Calculated properties

When Mo(110)/HfSiO4(100) (zircon type) is calculated with r2SCAN+rVV10, the interface spacing is 1.97 angstrom.
When Rh(001)/AlF3(01−12) (rhombohedral trifluoride type) is calculated with r2SCAN+rVV10, the interface spacing is 1.96 angstrom.
When Pt(001)/LaPO4(010) (monazite type) is calculated with r2SCAN+rVV10, the interface spacing is 1.95 angstrom.
When Mo(110) on ZrSiO4(101) (zircon structure) is calculated with r2SCAN+rVV10, the interface spacing is 2.15 angstrom.